DFT results

With HSE06, we obtain for a neutral vacant iodine site (VI) (next to 1 K, 3 Rb and 2 Tl) in monoclinic Rb₂KTlI₄ (space group P2/m) (relative to the pure elements, supercell of 32 atoms) (remark: doubtful: it includes the strain energy of another functional's geometry) a formation enthalpy of 3.4 eV.